- m-zirconium oxide, oxygen-site selenium, charge -1, spin 1/2, on the O site with 3 Zr at a mean 2.09 Å, about C1 symmetry, nucleus: Zr with 7 O at 2.04 to 2.34 Å and 1 Se at 3.42 Å, 4.03 Å from the atom with the most spin: HSE06 hybrid DFT (remark: not checked against measurements; the sign means little, as η is near 1) ⁹¹Zr quadrupole coupling constant CQ 28.5 MHz, EFG asymmetry parameter η 0.92
- ordered Hf0.5Zr0.5O2 (space group Pc, no. 7), complex of oxygen-site nitrogen and zirconium-site aluminum, polar orthorhombic phase, Hf and Zr in alternate (001) planes, charge -1, spin 1/2, on the O site with 1 Hf and 2 Zr at a mean 2.11 Å, about C1 symmetry, nucleus: Zr with 6 O at 2.02 to 2.35 Å and 1 N at 2.25 Å, 2.25 Å from the atom with the most spin: PBEsol on HSE06 geometries ⁹¹Zr quadrupole coupling constant CQ 25.7 MHz, spin density integrated over the atom's Voronoi cell -0.007 electrons